compound, system, functional, remark, dissociation energy at 0 K [eV]
isolated WCl5(NiPr2)⁺ dissociating to WCl5 and NiPr2⁺ in a rearranged form, -, ωB97M-V//ωB97X-D3(BJ), not checked against measurements; the ion is at best metastable, -2.25
gas-phase dissociation Ru(acac)2(cod)⁻ → Ru(acac)(cod)⁻ + acac, "acac: acetylacetonato, cod: 1,5-cyclooctadiene", ωB97M-V//ωB97X-D3(BJ), not checked against measurements, 2.70